Relaxed structures from a DFT study of the reaction NbCl5* → NbCl4* + Cl* on Si-terminated NbSi2(10-12) precovered with 9.8 H per nm²

They can include metastable forms and reference structures, such as a clean host or a free molecule. Learned potentials proposed many of the starting structures, and made any amorphous part.

A slab (H15Nb27Si60), relaxed in rev-vdW-DF2 with the first 45 atoms held:
102
Lattice="14.3393 0 0 -4.658 10.7008 0 0 0 25" pbc="T T F"
Si 10.837 1.617 6
Si 6.56 2.243 6.037
Si -0.275 5.184 6
Si 9.787 5.81 6.037
Si 2.952 8.751 6
Si -1.325 9.377 6.037
Si 13.782 0.504 6.487
Si 2.67 4.071 6.487
Si 5.897 7.638 6.487
Nb 8.364 0.541 6.881
Si 4.105 1.081 6.863
Nb 11.592 4.108 6.881
Si 7.332 4.648 6.863
Nb 0.479 7.674 6.881
Si 10.559 8.215 6.863
Nb 0.284 2.986 7.313
Nb 3.511 6.553 7.313
Nb 6.738 10.12 7.313
Nb 1.702 0.082 7.744
Nb 4.929 3.648 7.744
Nb 8.156 7.215 7.744
Si 9.119 3.031 7.763
Si -1.993 6.598 7.763
Si 1.234 10.165 7.763
Si 12.238 1.901 8.138
Si 1.126 5.468 8.138
Si 4.353 9.035 8.138
Si 6.803 2.023 8.588
Si 2.526 2.649 8.626
Si 10.03 5.59 8.588
Si 5.753 6.216 8.626
Si -1.082 9.157 8.588
Si 8.981 9.783 8.626
Si 9.748 0.911 9.076
Si -1.364 4.478 9.076
Si 1.863 8.045 9.076
Nb 4.331 0.947 9.47
Si 0.071 1.487 9.451
Nb 7.558 4.514 9.47
Si 3.298 5.054 9.451
Nb 10.785 8.081 9.47
Si 6.525 8.621 9.451
Nb 10.589 3.393 9.901
Nb -0.523 6.96 9.901
Nb 2.704 10.526 9.901
Nb 11.998 0.491 10.327
Si 5.077 3.443 10.322
Nb 0.889 4.062 10.312
Si 8.323 6.988 10.31
Nb 4.122 7.61 10.295
Si -2.814 10.574 10.339
Si 8.216 2.283 10.717
Si 11.444 5.852 10.698
Si 0.325 9.42 10.698
Si 2.704 2.417 11.205
Si 12.837 3.047 11.154
Si 6.021 6.026 11.164
Si 1.734 6.635 11.208
Si 9.247 9.607 11.186
Si 4.961 10.194 11.205
Si 8.965 4.907 11.646
Si 5.741 1.331 11.698
Si -2.202 8.445 11.692
Nb 0.263 1.366 12.076
Si 10.362 1.934 12.102
Nb 3.528 4.951 12.096
Nb 6.822 8.486 12.054
Si 2.555 8.983 12.115
Si -0.699 5.428 12.161
Nb 3.369 0.203 12.446
Nb 9.717 7.374 12.42
Nb 6.517 3.81 12.457
Nb 11.196 4.394 12.821
Si 12.177 0.554 12.941
Nb 7.982 0.864 12.95
Si 1.063 3.769 12.9
Si 4.458 7.75 12.883
Nb 0.076 7.958 12.86
Si 4.169 2.655 13.123
H 5.229 5.012 13.121
Si 7.457 6.123 13.194
H 8.377 8.592 13.224
Si -3.663 9.916 13.371
H 3.737 6.436 13.535
Si -2.301 6.754 13.525
Si 1.029 10.285 13.476
Si 8.888 3.392 13.684
H 0.7 0.879 13.808
Si -1.233 2.868 13.85
Si 1.533 5.921 13.782
Si 5.661 10.027 13.882
H 3.515 1.452 14.007
H -2.106 10.119 13.971
H 1.218 7.572 14.277
H 4.189 10.542 14.303
H 8.694 1.893 14.4
H -1.203 7.556 14.411
H 6.658 0.449 14.45
H -4.093 9.509 14.757
H 1.884 5.689 15.229
H -0.868 2.515 15.277
H 5.932 9.703 15.325
